First-principles data

crystal; space group; system; method; remark; E_f [eV]
orthorhombic InGa4P4Sb; Imm2, #44; neutral gallium vacancy (next to 3 P and 1 Sb), 30-atom supercell, elemental reference states; r2SCAN+D4; -; 1.83
Sr2PtAuN; P4/mmm; neutral N vacancy, 30-atom cell, from the pure elements; r2SCAN; -; 1.83
HfRe3S4Te4; R3m; neutral Te-on-Re antisite, 24-atom cell, from the pure elements; PBEsol; -; 3.22
orthorhombic MgRuAs; Pnma, #62; neutral nitrogen interstitial defect, 24-atom supercell, elemental reference states; r2SCAN; -; 1.18
Sr3Ru4Sn4; I-42m; neutral Ru vacancy, 33-atom cell, from the pure elements; GAM; doubtful: it includes the strain energy of another functional's geometry; 0.76
tetragonal TiWRh3Co3; P-4m2, #115; neutral tungsten on the rhodium site (next to 4 Co, 4 Rh and 4 Ti), 32-atom supercell, elemental reference states; WC; doubtful: it includes the strain energy of another functional's geometry; 1.61
monoclinic Fe3Co3PdNi9; Pm, #6; neutral nickel vacancy (site 4 of 9), 32-atom supercell, elemental reference states; PBEsol; -; 1.58
UFe4Al8; C2/m; neutral H interstitial, 26-atom cell, from the pure elements; SevenNet-0 (machine-learned potential); -; -0.23